Formula & Space group & Functional & Result \\
\hline
Ca2MgCdS4 & R-3m & DFT-HSE06 & calculated least direct gap 4.07 eV \\
KSbSeS & P1 & DFT-HSE06 & calculated least direct gap 1.85 eV \\
CuAlGe2P4 & I-4 & DFT-HSE06 & calculated least direct gap 1.67 eV \\
AuAgBr₄ & No. 2 & HSEsol & calculated least direct gap 1.72 eV; density 5.65 g/cm³ \\